Computed values

Compound  Symmetry  Theory  Static dielectric constant ε0
YTaO4  Cmc2_1  PBEsol  29.4